At the DFT (PBEsol) level, ordered Ba<sub>0.5</sub>Ca<sub>0.5</sub>Mn<sub>2</sub>Bi<sub>2</sub> (Pm, #6) (remark: not the ground state) shows a mixing enthalpy with respect to P21/m CaMn<sub>2</sub>Bi<sub>2</sub> and P21/m BaMn<sub>2</sub>Bi<sub>2</sub> of 10.56 meV/atom, a ν (Hill average) of 0.274, a speed of sound (longitudinal, polycrystalline) of 3.045 km s⁻¹, a transverse wave speed c<sub>T</sub> in a polycrystalline solid of 1.699 km s⁻¹ and a Debye temperature from elastic wave velocities of 192.1 K.